According to HSE, KPdAgAs2 [Cmcm] has a calculated band gap of 0.00 eV.
According to HSE, VHgO3 [P-1, No. 2] has a calculated band gap of 2.74 eV.